DFT results

Calculations on an isolated pair of neutral Ca and Sn atoms (lowest electronic state found, relative to the separate atoms) with scalar-relativistic LDA (remark: not checked against measurements) yield an interaction energy (2 Å apart) of 2.760 eV, an interaction energy (2.2 Å apart) of 0.579 eV, an interaction energy (2.4 Å apart) of -0.826 eV and an interaction energy (2.6 Å apart) of -1.574 eV. With scalar-relativistic r²SCAN, we obtain for a two-atom system of uncharged Y and Zr in free space (lowest-lying state found, measured from the free-atom dissociation limit) (remark: not checked against measurements) an interaction energy (0.3 Å apart) of 9657.9 eV, an interaction energy (0.35 Å apart) of 6461.2 eV, an interaction energy (0.4 Å apart) of 4556.0 eV, an interaction energy (0.45 Å apart) of 3297.8 eV, an interaction energy (0.5 Å apart) of 2353.6 eV and an interaction energy (0.6 Å apart) of 1288.3 eV. With scalar-relativistic MP2, we obtain for an isolated pair of neutral S and Te atoms (lowest electronic state found, relative to the separate atoms) (remark: not checked against measurements) an interaction energy (1.6 Å apart) of 8.487 eV, an interaction energy (1.8 Å apart) of 0.335 eV, an interaction energy (2 Å apart) of -2.772 eV and an interaction energy (2.2 Å apart) of -3.544 eV. With scalar-relativistic MP2, we obtain for a two-atom system of uncharged Li and Tc in free space (lowest-lying state found, measured from the free-atom dissociation limit) (remark: not checked against measurements) an interaction energy (0.8 Å apart) of 63.49 eV, an interaction energy (0.9 Å apart) of 39.48 eV, an interaction energy (1 Å apart) of 24.54 eV, an interaction energy (1.1 Å apart) of 15.38 eV, an interaction energy (1.2 Å apart) of 9.887 eV and an interaction energy (1.3 Å apart) of 6.650 eV.